Computed values

Ru growth on Ru(0001) by thermal ALD with sequential exposures to RuCl4 and AlH3(N(CH3)3), doses: 10 Pa for 2 s then 100 Pa for 10 s, with 5 s purges
functional: a mean-field microkinetic model on optB88-vdW//rev-vdW-DF2 (worse than guessing on published processes)
remark: this model missed its lab check; saturation is unsure, as dense layers rebuild the surface; growth, with solid C favoured; the co-reactant alone keeps depositing its own metal; may be a numerical spike
net Ru loading per cycle at T = 100 °C: 8.2 atoms/nm²